{"compound": "monoclinic C8H10N2", "space_group": "P2_1/c", "system": "at 4 GPa", "method": "evGW@r2SCAN", "calculated band gap [eV]": 9.6}
{"compound": "trigonal Fe3Co2Pt", "space_group": "P-3m1", "method": "MACE-MPA-0 (machine-learned potential)", "volume [Å³/atom]": 13}
{"compound": "orthorhombic SrZnSn2", "space_group": "Cmcm", "method": "DFT (PBEsol)", "density of states within about 0.2 eV of the Fermi level [states/eV per atom]": 0.272}
{"compound": "rhombohedral MgHg2ZnSe4", "space_group": "R3m", "method": "DFT (PBEsol)", "bulk modulus [GPa]": 52}